Calculated properties

At the rev-vdW-DF2//r²SCAN+rVV10 level, tetrakis(dimethylamido)hafnium adsorbed on a full inhibitor layer of butanethiol (bound by BuSH → C4H9S* + ½ H2; 6.1 per nm²) on clean W(110) (surface cell area 1.48 nm²) (remark: not checked against measurements) shows a molecular adsorption energy (negative if bound) of -0.42 eV. At the r²SCAN+rVV10 level, MoCl5 adsorbed on a full inhibitor layer of phenol (bound by phenol → C6H5O* + ½ H2; 5.6 per nm²) on clean TiN(100) (surface cell area 1.78 nm²) (remark: not checked against measurements; its electronic state is in doubt; the adsorbed precursor is ionized, so this holds only at about one per cell) shows a molecular adsorption energy (negative if bound) of -1.31 eV. According to r²SCAN+rVV10, the reaction Cl* + MoF6 → F* + MoF5Cl on chlorinated m-HfO2(-111) (2.3 terminal Cl/nm², 6.9 bridging Cl/nm²) (surface cell area 1.31 nm²) (remark: includes the strain of a crowded layer; the saddle covers only part of the step) has a Mo-Cl distance at the transition state (a bond that the reaction forms) of 2.68 Å, a F-Hf distance at the transition state (a bond that the reaction forms) of 2.76 Å, a Mo-F distance at the transition state (a bond that the reaction breaks) of 1.92 Å, a Cl-Hf distance at the transition state (a bond that the reaction breaks) of 2.66 Å, a lower bound on the transition state's imaginary frequency of 68 cm-1 and a zero-point correction to the transition-state energy (relative to the separated reactants) of 0.05 eV. According to transition-state theory on rev-vdW-DF2//r²SCAN+rVV10, the reaction HfCp2Me2 → C12H15Hf* + H* (by C-H scission; HfCp2Me2 = bis(cyclopentadienyl)dimethylhafnium) at a full inhibitor layer of (dimethylamino)trimethylsilane (bound by SiMe3(NMe2) → SiC5H14N* + ½ H2; 1.9 per nm²), less one molecule per cell, on clean Ru(0001) (supercell area 1.57 nm², p_gas = 10 Pa) (remark: not checked against measurements; an unconfirmed saddle; the inhibitors move aside, over an unknown barrier; with estimated vibrations) has a Arrhenius activation energy of the reaction from the adsorbed state (250 °C) of 0.18 eV, a log10 of the rate constant of the reaction from the adsorbed state in s⁻¹ (250 °C) of 11.4 and a log10 of the reaction probability per collision (250 °C) of 0.0. At the transition-state theory on rev-vdW-DF2//r²SCAN+rVV10 level, the reaction HfCp(NMe2)3 → Hf(C5H5)(NMe2)2* + NMe2* (HfCp(NMe2)3 = (cyclopentadienyl)tris(dimethylamido)hafnium) at a full inhibitor layer of butanoic acid (bound by nPrCOOH → C4H7O2* + ½ H2; 6.1 per nm²) on clean Cu(111) (supercell area 1.48 nm², p_gas = 10 Pa) (remark: not checked against measurements; a structure isn't fully relaxed; a surface atom is drawn up, over an unknown barrier; from a constrained structure, not a true saddle; its electronic state is in doubt; the final products' energy is unknown; with estimated vibrations) shows a log10 of the net rate per site in s⁻¹, ignoring competing reactions (150 °C) of -42.1, a log10 of the net rate per site in s⁻¹, ignoring competing reactions (250 °C) of -35.1 and a log10 of the net rate per site in s⁻¹, ignoring competing reactions (350 °C) of -30.4. According to transition-state theory on optB88-vdW//r²SCAN+rVV10, the reaction O-H* + AlHMe2 → O-AlHMe* + CH4 (AlHMe2 = hydridodimethylaluminium) at a full inhibitor layer of (dimethylamino)trimethylsilane (bound by SiMe3(NMe2) + H* → SiC3H9* + C2H7N; 0.7 per nm²) on methylated amorphous SiO2 (a model of SiOCH), with 2.8 Si-CH3 and 1.4 OH per nm² (1.45 nm² cell, gas at 10 Pa) (remark: not checked against measurements; one patch of a glass that a learned potential made; the slab may have a lower form; with estimated vibrations) has a log10 of the rate constant of the reaction from the adsorbed state in s⁻¹ (250 °C) of -0.8.